{"formula": "Cs4HgTeF4", "sg": "P3m1", "xc": "rev-vdW-DF2", "calculated density [g/cm³]": 5.30, "decomposition energy ΔEd (compound minus competing phases) [meV atom⁻¹]": 37}
{"formula": "DyRhBi", "sg": "Pnma", "xc": "GGA-PBEsol", "mean linear thermal expansion coefficient at 300 K (full QHA, PBEsol) [×10⁻⁶ K⁻¹]": 12.8, "magnitude ratio of negative to positive mode contributions to the CTE at 300 K (PBEsol) [%]": 0.0}
{"formula": "NaPbBiSe3", "sg": "Pm", "xc": "HSE", "calculated min. direct gap [eV]": 0.66}
{"formula": "Li2ZrTe3", "sg": "C2/m", "xc": "r²SCAN", "calculated density [g/cm³]": 5.13, "decomposition energy ΔEd (compound minus competing phases) [meV atom⁻¹]": 27, "cohesive energy [eV atom⁻¹]": 3.71}
{"formula": "KNd2CuS4", "sg": "Cmcm", "xc": "r²SCAN", "remark": "4f levels left out", "calculated Eg [eV]": 1.08}
{"formula": "alpha-TeO2", "sg": "P41212", "observed": "formation enthalpy = -77.3 kcal/mol (298 K)", "xc": "r²SCAN", "ΔEf [eV atom⁻¹]": -1.06}
{"formula": "TlRa2NbO6", "sg": "Fm-3m", "xc": "r²SCAN", "electron effective mass [m_0]": 0.33}
{"formula": "MoAl4", "sg": "Im-3m", "observed": "MoAl4 (Cm): density = 4.287 g/cm³ (X-ray)", "xc": "r²SCAN", "calculated density [g/cm³]": 3.34, "decomposition energy ΔEd (compound minus competing phases) [meV atom⁻¹]": 249, "cohesive energy [eV atom⁻¹]": 4.05}